Ca2Au2Zn in Immm by r²SCAN -> average QTAIM charge of Ca 1.39 e, average QTAIM charge of Au -1.35 e, average QTAIM charge of Zn -0.09 e
F₆Rb₃W in P4/mnc by r2SCAN+U -> heat of formation -2.86 eV/atom
In8GaBi2 in Immm by r²SCAN -> spectral width of the hyperbolic regime 0.00 eV, mean imaginary part of the interband dielectric function from 800 to 2500 nm 92
MgNbRu₂ in P4/mmm by r²SCAN -> heat of formation -0.31 eV/atom
RbLiFe2I8 in P-3 by r2SCAN+U+rVV10 -> average spin moment per Fe atom including induced moments 5 μ_B
C₁₁H₁₀N₄O in Aea2 by r2SCAN+rVV10 -> density-of-states mass of conduction electrons 4.4 m0, conduction-band effective DOS at 300 K 2.3e+20 per cm³, energy separation to the next conduction band 0.00 eV, hole effective mass mp* 3.3 m0, hole DOS effective mass 6.7 m0, effective DOS Nv (T = 300 K) 4.4e+20 per cm³
Cm₂SBr₄ in C2/c by r2SCAN+rVV10 -> hole effective mass at 8° from the normal to the bc plane 0.51 m0, hole effective mass at 8 degrees from the crystallographic c direction 3.6 m0, hole effective mass along [010] 6.9 m0
AgZn in Cmmm by r²SCAN -> average QTAIM charge of Ag -0.28 e, average QTAIM charge of Zn 0.28 e
HoAuO3 in P21/m by r²SCAN -> electron effective mass 1.10 m0
C₁₂H₈Cl₅NO in P-1 by HSE06 -> calculated band-gap energy 4.17 eV
RbW2MoO8 in P-3m1 by r2SCAN+U -> distance between the nearest tungsten and oxygen atoms 1.74 Å, distance between the nearest molybdenum and oxygen atoms 2.09 Å, distance between the nearest rubidium and oxygen atoms 3.01 Å
AsC₂InTa₄ in P-6m2 by r²SCAN -> heat of formation -0.55 eV/atom